Within r²SCAN, Cl at a vacancy of Al near Al on Cu's site in CuAl2 (I4/mcm) is found to have a ΔV_rel, 192-site supercell of 22.9 Å^3 and a minimum interatomic distance between the defect atom and Al of 2.38 Å.
Within DD-r2SCAN, a complex of a substitutional Ga atom and a lattice vacancy in Si (charge-state-specific ground-state geometry) is found to have a relaxation volume in charge state 0 of -7.2 Å^3, a minimum dE_f/dε over defect orientations for biaxial tensile strain in the (001) plane, charge state 0 of 21 meV/%, a maximum dE_f/dε over defect orientations for biaxial tensile strain in the (001) plane, charge state 0 of 127 meV/%, a lowest slope of formation energy vs. tensile strain among defect orientations, uniaxial stress along [110], charge 0 of -15 meV/% and a strain sensitivity of the defect formation energy under [110] uniaxial tensile stress, signed maximum over orientations (q = 0) of 111 meV/%.
Within DD-r2SCAN, Be on Ga's site next to a vacancy of As in zinc-blende GaAs (F-43m) (in its lowest form at each charge) is found to have a relaxation volume in charge state 0 of -18.4 Å^3, a minimum dE_f/dε over defect orientations for biaxial tensile strain in the (001) plane, charge state 0 of 69 meV/%, a maximum dE_f/dε over defect orientations for biaxial tensile strain in the (001) plane, charge state 0 of 157 meV/%, a lowest slope of formation energy vs. tensile strain among defect orientations, uniaxial stress along [110], charge 0 of 12 meV/% and a strain sensitivity of the defect formation energy under [110] uniaxial tensile stress, signed maximum over orientations (q = 0) of 142 meV/%.
Y on Zr's site next to interstitial F in monoclinic ZrO2 (P21/c) (in its lowest form at each charge) was studied in HSE (remark: not checked against measurements), where its Ω_rel for q = -2 with EF at the valence-band maximum equals 7.9 Å^3, its relaxation volume in charge state -2 with the Fermi level at the conduction band minimum equals 9.0 Å^3, its dΔE_f/dε for (001) in-plane biaxial strain (positive in tension), q = -2, εF = 0 at the VBM equals -161 meV/% and its strain sensitivity of the charged-state formation energy at the VBM, q = -2, uniaxial tensile stress along [100], signed per unit tensile strain equals -62 meV/%.
Within HSE, interstitial In in alpha-BeO (in the lowest-energy configuration along its migration path) (remark: a rival form or path lies close; not checked against measurements) is found to have an Ω_rel for q = +1 with EF at the valence-band maximum of 26.3 Å^3 and a relaxation volume in charge state +1 with the Fermi level at the conduction band minimum of 34.3 Å^3.
One I atom captured by the Ir monovacancy in IrO2 (P42/mnm, No. 136) (I coordinated by 6 O) was studied in r²SCAN (remark: rough, from a coarse k-mesh), where its relaxation volume ΔV_rel equals 8.2 Å^3.
Within r²SCAN, N hopping between interstitial positions in Mo3Si (Pm-3n, No. 223) (highest-energy TS for 3D migration, N coordination: 1 Si + 3 Mo) (remark: rough, from a coarse k-mesh) is found to have a relaxation volume ΔV_rel of 10.1 Å^3.
Cl on O's site next to a vacancy of O in cubic Y2O3 (Ia-3) (in the lowest form on its migration path) was studied in GGA-PBEsol (remark: a rival form or path lies close; not checked against measurements), where its Ω_rel for q = +1 with EF at the valence-band maximum equals 13.6 Å^3 and its relaxation volume in charge state +1 with the Fermi level at the conduction band minimum equals 17.7 Å^3.
Within r²SCAN, a complex of interstitial O and a vacant Mo site in Mo3Al8 (C2/m, No. 12) (vacant Mo 4i position, β = 101°) is found to have a ΔV_rel, 220-site supercell of 1.7 Å^3, a minimum interatomic distance between the defect atom and Al of 1.85 Å and a distance from the O defect atom to the center of the vacant site of 1.52 Å.
Within DD-r2SCAN, a complex of an Al dopant on a Mg site and a Li dopant on a Mg site in MgO (charge-state-specific ground-state geometry) (remark: not checked against measurements) is found to have an Ω_rel for q = +1 with EF at the valence-band maximum of -3.0 Å^3 and a relaxation volume in charge state +1 with the Fermi level at the conduction band minimum of 7.4 Å^3.
A complex of a Li dopant on a Ga site and a Si dopant on a Ga site in beta-Ga2O3 (charge-state-specific ground-state geometry) was studied in HSE (remark: not checked against measurements), where its Ω_rel for q = -1 with EF at the valence-band maximum equals -1.4 Å^3, its relaxation volume in charge state -1 with the Fermi level at the conduction band minimum equals -8.8 Å^3, its dΔE_f/dε for (001) in-plane biaxial strain (positive in tension), q = -1, εF = 0 at the VBM equals 7 meV/% and its strain sensitivity of the charged-state formation energy at the VBM, q = -1, uniaxial tensile stress along [100], signed per unit tensile strain equals -10 meV/%.
An As dopant on a Ga site in GaP (charge-state-specific ground-state geometry) was studied in DD-r2SCAN (remark: not checked against measurements), where its Ω_rel for q = +1 with EF at the valence-band maximum equals 6.4 Å^3, its relaxation volume in charge state +1 with the Fermi level at the conduction band minimum equals 3.5 Å^3, its dΔE_f/dε for (001) in-plane biaxial strain (positive in tension), q = +1, εF = 0 at the VBM equals -41 meV/% and its strain sensitivity of the charged-state formation energy at the VBM, q = +1, uniaxial tensile stress along [110], signed per unit tensile strain equals -20 meV/%.